When the etch step HBr(g) → Br (on 4 Cu) + H (on 2 Cu) (HBr breaking its H-Br bond) on clean Cu(100) (1.01 nm² supercell) is calculated with r2SCAN+rVV10 (remark: not checked against measurements), the reaction energy relative to the separated reactants is -2.15 eV.

When the reaction Ru(MeCp)* + O* → Ru(cyclo[C(CH2)CHCHCHCH])* + OH* on Ru(0001) is calculated with optB88-vdW//rev-vdW-DF2 (remark: this method puts whole depositions too far uphill), the reaction energy relative to isolated adsorbed species, without coadsorbate interactions is 0.83 eV.